DFT results

α-cristobalite SiO2(101) with 4.9 single Si-OH groups per nm², reaction O-Mn(iPr-amd)* + H2O + H2O → O-Mn(OH)* + HiPr-amd + H2O (co-reactant's ligand exchange; following O-H* + Mn(iPr-amd)2 → O-Mn(iPr-amd)* + HiPr-amd; the grafted Mn is bonded to one O and one OH of the surface; iPr-amd = N,N'-diisopropylacetamidinato), cell cross-section 1.63 nm² parallel to the surface
functional: r2SCAN+rVV10
bond distance of the new Mn-O bond in the product state: 1.86 Å